With EAM (force field), we obtain for cubic metallic lead (Pb) (Im-3m) a ΔE vs. FCC of 15.64 meV per atom.